{"compound": "ZnTe", "system": "vacant Zn lattice site, charge -2, no free-carrier scattering", "method": "HSE06 (partly with r²SCAN force constants) + T-matrix and Boltzmann transport", "remark": "the same calculation in r2SCAN missed its lab check on dopants that give free carriers; the defect's scattering is probably a little low; a lower structure may have been missed; this charge state may not be the stable one", "lattice contribution to the thermal conductivity at 300 K with 1 × 10¹⁷ defects per cm³ [W m⁻¹ K⁻¹]": 17.9, "κ_lat(300 K) at a defect concentration of 1×10¹⁸ cm⁻³ [W m⁻¹ K⁻¹]": 17.7, "phonon thermal conductivity at 300 K and a defect density of 1 × 10¹⁹ cm⁻³ [W m⁻¹ K⁻¹]": 15.6, "κ_latt(300 K) at a defect concentration of 1×10²⁰ cm⁻³ [W m⁻¹ K⁻¹]": 8.95, "phonon thermal conductivity at 300 K and a defect density of 1 × 10²¹ cm⁻³ [W m⁻¹ K⁻¹]": 3.07}
{"compound": "cubic diamond (C)", "system": "substitutional Zn impurity (ZnC), neutral, 2 unpaired electrons", "method": "HSE06 (partly with r²SCAN force constants) + T-matrix and Boltzmann transport", "remark": "the same calculation in r2SCAN missed its lab check; leaves out scattering by the defect's spin or reorientation; rough, as its spin state depends on the k-points", "lattice contribution to the thermal conductivity at 300 K with 1 × 10¹⁷ defects per cm³ [W m⁻¹ K⁻¹]": 2550, "κ_lat(300 K) at a defect concentration of 1×10¹⁸ cm⁻³ [W m⁻¹ K⁻¹]": 2200, "phonon thermal conductivity at 300 K and a defect density of 1 × 10¹⁹ cm⁻³ [W m⁻¹ K⁻¹]": 1240, "κ_latt(300 K) at a defect concentration of 1×10²⁰ cm⁻³ [W m⁻¹ K⁻¹]": 359}
{"compound": "InN", "system": "O at an interstitial site (O_i), charge +1, 1 unpaired electron, no free-carrier scattering, averaged over directions", "method": "HSE06 (partly with r²SCAN force constants) + T-matrix and Boltzmann transport", "remark": "the same calculation in r2SCAN missed its lab check on dopants that give free carriers; the defect's scattering is probably a little low; leaves out scattering by the defect's spin or reorientation; from a small supercell, whose images affect the defect strongly; rough, as an atom is too loosely held to be harmonic", "lattice contribution to the thermal conductivity at 300 K with 1 × 10¹⁷ defects per cm³ [W m⁻¹ K⁻¹]": 132, "κ_lat(300 K) at a defect concentration of 1×10¹⁸ cm⁻³ [W m⁻¹ K⁻¹]": 130, "phonon thermal conductivity at 300 K and a defect density of 1 × 10¹⁹ cm⁻³ [W m⁻¹ K⁻¹]": 115, "κ_latt(300 K) at a defect concentration of 1×10²⁰ cm⁻³ [W m⁻¹ K⁻¹]": 65.6, "phonon thermal conductivity at 300 K and a defect density of 1 × 10²¹ cm⁻³ [W m⁻¹ K⁻¹]": 24.8}
{"compound": "β-SiC", "system": "W-on-Si substitution (WSi), charge +1, 1 unpaired electron, no free-carrier scattering, 1e20 defects/cm³", "method": "HSE06 (partly with r²SCAN force constants) + T-matrix and Boltzmann transport", "remark": "the same calculation in r2SCAN missed its lab check on dopants that give free carriers; the defect's scattering is probably a little low; leaves out scattering by the defect's spin or reorientation; from a small supercell, whose images affect the defect strongly; the force constants are rough", "lattice thermal conductivity at 300 K with a boundary scattering length of 20 nm [W m⁻¹ K⁻¹]": 29.4, "lattice thermal conductivity at 300 K with a boundary scattering length of 100 nm [W m⁻¹ K⁻¹]": 60.3, "lattice thermal conductivity at 300 K with a boundary scattering length of 1000 nm [W m⁻¹ K⁻¹]": 87.7}
{"compound": "GaSb", "system": "Fe-on-Ga substitution (FeGa), charge -1, 4 unpaired electrons, no free-carrier scattering, 1e20 defects/cm³", "method": "r²SCAN + T-matrix and Boltzmann transport", "remark": "this method missed its lab check on dopants that give free carriers; the defect's scattering is probably a little low; leaves out scattering by the defect's spin or reorientation", "lattice thermal conductivity at 300 K with a boundary scattering length of 20 nm [W m⁻¹ K⁻¹]": 3.98, "lattice thermal conductivity at 300 K with a boundary scattering length of 100 nm [W m⁻¹ K⁻¹]": 8.39, "lattice thermal conductivity at 300 K with a boundary scattering length of 1000 nm [W m⁻¹ K⁻¹]": 15.9}
{"compound": "InAs", "system": "Al at an interstitial site (Al_i), charge +3, no free-carrier scattering, 1e20 defects/cm³", "method": "PBEsol (partly with r²SCAN force constants) + T-matrix and Boltzmann transport", "remark": "the same calculation in r2SCAN missed its lab check on dopants that give free carriers; the defect's scattering is probably a little low; the host's gap nearly or wholly closes in this functional", "lattice thermal conductivity at 300 K with a boundary scattering length of 20 nm [W m⁻¹ K⁻¹]": 2.16, "lattice thermal conductivity at 300 K with a boundary scattering length of 100 nm [W m⁻¹ K⁻¹]": 3.86, "lattice thermal conductivity at 300 K with a boundary scattering length of 1000 nm [W m⁻¹ K⁻¹]": 7.18}
{"compound": "wurtzite AlN", "space_group": "P63mc", "system": "Pd on Al's site, charge -3, no free-carrier scattering, 1e20 defects/cm³, averaged over directions", "method": "r²SCAN + T-matrix and Boltzmann transport", "remark": "this method missed its lab check on dopants that give free carriers; the defect's scattering is probably a little low", "lattice thermal conductivity at 300 K with a boundary scattering length of 20 nm [W m⁻¹ K⁻¹]": 24.3, "lattice thermal conductivity at 300 K with a boundary scattering length of 100 nm [W m⁻¹ K⁻¹]": 44.7, "lattice thermal conductivity at 300 K with a boundary scattering length of 1000 nm [W m⁻¹ K⁻¹]": 65.2}
{"compound": "InP", "system": "Cl-on-P substitution (ClP), neutral, Cl relaxed off the site, like an interstitial beside a vacancy, 1e20 defects/cm³", "method": "r²SCAN + T-matrix and Boltzmann transport", "remark": "this method missed its lab check; rough, as an atom is too loosely held to be harmonic", "κL (300 K, defect mass perturbation only) [W m⁻¹ K⁻¹]": 63.9, "κ_lat at 300 K with the defect modeled as a pure force-constant perturbation [W m⁻¹ K⁻¹]": 13.6}
{"compound": "ZnInGaO4", "space_group": "R3m, No. 160", "system": "vanadium-on-Zn substitution, ordered model, charge +1, 2 unpaired electrons, no free-carrier scattering, 1e20 defects/cm³, averaged over directions", "method": "HSE06 (partly with r²SCAN force constants) + T-matrix and Boltzmann transport", "remark": "the same calculation in r2SCAN missed its lab check on dopants that give free carriers; the defect's scattering is probably a little low; leaves out scattering by the defect's spin or reorientation; the real, disordered material conducts heat much less well", "κ_lat at 300 K with the defect modeled as a pure force-constant perturbation [W m⁻¹ K⁻¹]": 23.7}
{"compound": "GaN", "system": "Pt-on-Ga substitution (PtGa), charge -1, 2 unpaired electrons, no free-carrier scattering, 1e20 defects/cm³, averaged over directions", "method": "HSE06 (partly with r²SCAN force constants) + T-matrix and Boltzmann transport", "remark": "the same calculation in r2SCAN missed its lab check on dopants that give free carriers; the defect's scattering is probably a little low; leaves out scattering by the defect's spin or reorientation", "lattice thermal conductivity at 300 K with a boundary scattering length of 20 nm [W m⁻¹ K⁻¹]": 15.6, "lattice thermal conductivity at 300 K with a boundary scattering length of 100 nm [W m⁻¹ K⁻¹]": 30.6, "lattice thermal conductivity at 300 K with a boundary scattering length of 1000 nm [W m⁻¹ K⁻¹]": 44.6}
{"compound": "alpha-Ga2O3", "space_group": "R-3c, No. 167", "system": "Cu-on-Ga substitution (CuGa), neutral, 2 unpaired electrons, 1e20 defects/cm³, averaged over directions", "method": "r²SCAN + T-matrix and Boltzmann transport", "remark": "this method missed its lab check; leaves out scattering by the defect's spin or reorientation", "κL (300 K, defect mass perturbation only) [W m⁻¹ K⁻¹]": 16.3, "κ_lat at 300 K with the defect modeled as a pure force-constant perturbation [W m⁻¹ K⁻¹]": 16.2}
{"compound": "bixbyite In2O3", "space_group": "Ia-3", "system": "interstitial C, charge +4, no free-carrier scattering", "method": "r²SCAN + T-matrix and Boltzmann transport", "remark": "this method missed its lab check on dopants that give free carriers; the defect's scattering is probably a little low", "lattice contribution to the thermal conductivity at 300 K with 1 × 10¹⁷ defects per cm³ [W m⁻¹ K⁻¹]": 13.4, "κ_lat(300 K) at a defect concentration of 1×10¹⁸ cm⁻³ [W m⁻¹ K⁻¹]": 13.3, "phonon thermal conductivity at 300 K and a defect density of 1 × 10¹⁹ cm⁻³ [W m⁻¹ K⁻¹]": 12.4, "κ_latt(300 K) at a defect concentration of 1×10²⁰ cm⁻³ [W m⁻¹ K⁻¹]": 8.67}
{"compound": "rutile GeO2", "space_group": "P42/mnm", "system": "interstitial B, charge +3, no free-carrier scattering, 1e20 defects/cm³, averaged over directions", "method": "HSE06 (partly with r²SCAN force constants) + T-matrix and Boltzmann transport", "remark": "the same calculation in r2SCAN missed its lab check on dopants that give free carriers; the defect's scattering is probably a little low", "lattice thermal conductivity at 300 K with defect scattering from force-constant changes only (defect mass neglected) [W m⁻¹ K⁻¹]": 37.8}
{"compound": "AlSb", "system": "H at an interstitial site (H_i), charge +1, no free-carrier scattering, 1e20 defects/cm³", "method": "PBEsol (partly with r²SCAN force constants) + T-matrix and Boltzmann transport", "remark": "the same calculation in r2SCAN missed its lab check on dopants that give free carriers; the defect's scattering is probably a little low; rough, as an atom is too loosely held to be harmonic", "lattice thermal conductivity at 300 K with a boundary scattering length of 20 nm [W m⁻¹ K⁻¹]": 4.04, "lattice thermal conductivity at 300 K with a boundary scattering length of 100 nm [W m⁻¹ K⁻¹]": 8.40, "lattice thermal conductivity at 300 K with a boundary scattering length of 1000 nm [W m⁻¹ K⁻¹]": 15.3}
{"compound": "monoclinic HfO2", "space_group": "P2_1/c, No. 14", "system": "Er-on-Hf substitution (ErHf), charge -1, no free-carrier scattering, 1e20 defects/cm³, averaged over directions", "method": "PBEsol (partly with r²SCAN force constants) + T-matrix and Boltzmann transport", "remark": "the same calculation in r2SCAN missed its lab check on dopants that give free carriers; the defect's scattering is probably a little low; the host's anharmonic force constants fit less well than usual", "lattice thermal conductivity at 300 K with a boundary scattering length of 20 nm [W m⁻¹ K⁻¹]": 5.22, "lattice thermal conductivity at 300 K with a boundary scattering length of 100 nm [W m⁻¹ K⁻¹]": 8.21, "lattice thermal conductivity at 300 K with a boundary scattering length of 1000 nm [W m⁻¹ K⁻¹]": 11.4}
{"compound": "rutile SnO2", "space_group": "P42/mnm", "system": "interstitial Li, charge +1, no free-carrier scattering, 1e20 defects/cm³", "method": "HSE06 (partly with r²SCAN force constants) + T-matrix and Boltzmann transport", "remark": "the same calculation in r2SCAN missed its lab check on dopants that give free carriers; the defect's scattering is probably a little low", "κL (⊥ c, 300 K) [W m⁻¹ K⁻¹]": 34.3, "phonon thermal conductivity parallel to the c-axis at T = 300 K [W m⁻¹ K⁻¹]": 53.2}
{"compound": "β-Si3N4", "space_group": "P63/m", "system": "Sr on Si's site, charge -2, Sr relaxed off the site, like an interstitial beside a vacancy, no free-carrier scattering, averaged over directions", "method": "PBEsol (partly with r²SCAN force constants) + T-matrix and Boltzmann transport", "remark": "the same calculation in r2SCAN missed its lab check on dopants that give free carriers; the defect's scattering is probably a little low; rough, as it's largely extrapolated to long waves; this method makes the pure crystal's conductivity far too high", "phonon thermal conductivity at 300 K and a defect density of 1 × 10²¹ cm⁻³ [W m⁻¹ K⁻¹]": 17.5}
{"compound": "cubic BAs", "space_group": "F-43m", "system": "Cl on As's site, charge +2, no free-carrier scattering", "method": "HSE06 (partly with r²SCAN force constants) + T-matrix and Boltzmann transport", "remark": "the same calculation in r2SCAN missed its lab check on dopants that give free carriers; from a small supercell, whose images affect the defect strongly; rough, as an atom is too loosely held to be harmonic", "lattice contribution to the thermal conductivity at 300 K with 1 × 10¹⁷ defects per cm³ [W m⁻¹ K⁻¹]": 1580, "κ_lat(300 K) at a defect concentration of 1×10¹⁸ cm⁻³ [W m⁻¹ K⁻¹]": 1280, "phonon thermal conductivity at 300 K and a defect density of 1 × 10¹⁹ cm⁻³ [W m⁻¹ K⁻¹]": 483, "κ_latt(300 K) at a defect concentration of 1×10²⁰ cm⁻³ [W m⁻¹ K⁻¹]": 98.9}
{"compound": "cubic AlP", "system": "F at an interstitial site (F_i), charge -1, no free-carrier scattering, 1e20 defects/cm³", "method": "HSE06 (partly with r²SCAN force constants) + T-matrix and Boltzmann transport", "remark": "the same calculation in r2SCAN missed its lab check on dopants that give free carriers; the defect's scattering is probably a little low; rough, as an atom is too loosely held to be harmonic", "lattice thermal conductivity at 300 K with defect scattering from force-constant changes only (defect mass neglected) [W m⁻¹ K⁻¹]": 45.6}
{"compound": "cubic BN", "system": "Mo at an interstitial site (Mo_i), neutral, 1e20 defects/cm³", "method": "HSE06 (partly with r²SCAN force constants) + T-matrix and Boltzmann transport", "remark": "the same calculation in r2SCAN missed its lab check; from a small supercell, whose images affect the defect strongly", "lattice thermal conductivity at 300 K with defect scattering from force-constant changes only (defect mass neglected) [W m⁻¹ K⁻¹]": 213}